DFT results

With r²SCAN+D3(BJ), we obtain for Pd10Sn2TeSe3 (Amm2) a mean distance from Se to its 4 nearest neighbours of 2.500 Å.